{"compound": "TlYbZnCl7", "space_group": "P-1, triclinic", "method": "r²SCAN", "energy relative to competing phases [meV atom⁻¹]": 30}
{"compound": "Ga2IrO6", "space_group": "P312, trigonal", "method": "r²SCAN", "energy relative to competing phases [meV atom⁻¹]": 124}
{"compound": "iron sesquioxide (Fe2O3)", "space_group": "P-6m2, hexagonal", "method": "r2SCAN+U", "energy relative to competing phases [meV atom⁻¹]": 190}
{"compound": "trimanganese tellurate (Mn3TeO6)", "space_group": "R3, rhombohedral", "method": "r2SCAN+U", "energy relative to competing phases [meV atom⁻¹]": 31}